At the HSE06 level, MgCdTe2 in Pmn21 shows a calculated VBM–CBM gap of 2.35 eV.